Calculated properties

Task: estimate the optB88-vdW result for Rb$_2$CuTaSe$_4$(010) (space group Fddd) (13.8 Å film).
Answer: ionization potential (IP) 4.4 eV